First-principles data

SrSnO3 perovskite ((001) film at +3% biaxial strain, space group Pnma, pseudocubic axes a ≤ b, single domain at 0 K and fixed strain) was studied in GGA-PBEsol (remark: not checked against measurements), where its permittivity between fields of ±1 MV/cm (normal to the film) equals 16.9, its polarization induced by 1 MV/cm (normal to the film) equals 1.41 μC/cm² and its energy density stored at 1 MV/cm (normal to the film) equals 0.70 J/cm³. Within HSE06 ΔSCF on r²SCAN geometries, an O atom (neighbours Ga at 1.84 Å (which has 4 O), Zn at 1.86 Å (4 O), In at 2.21 Å (6 O); 2.34 Å from the defect) at an O vacancy holding one H (charge +1; as H on metal; the missing O was bonded to 1 In and 2 Ga; nearest metals Ga at 1.9 Å, Ga at 2.1 Å, In at 2.3 Å, Zn at 2.8 Å and Zn at 3.1 Å) in glassy InGaZnO4 (remark: not checked against measurements; a learned potential made the glass; includes a lasting rearrangement of the glass; without the cell's charged background, about 0.2 eV higher per unit of positive charge) is found to have a core-level O 1s binding-energy shift (relative to its element's mean in the defect-free film) of -0.06 eV. The reaction Ta-O + HF → Ta-F + H-O of one molecule with one Ta-O bond in Ta2O5 with an amorphous structure (lowest found in a search over such bonds) was studied in rev-vdW-DF2 on r²SCAN+rVV10 geometries (remark: the same calculation in r2SCAN+rVV10 missed its lab check on reaction energies; a learned potential made the glass; the search is unsure in glasses with a metal; the attacked bond doesn't fully break), where its reaction energy (from the free gas and the empty glass, negative if favourable) equals -1.13 eV. Within DD-RSH-CAM, magnesium replacing silicon in 4H-silicon carbide (P6_3mc) (on the 2a site with 4 C neighbours at a mean 1.88 Å) is found to have a highest stable charge of 1 e.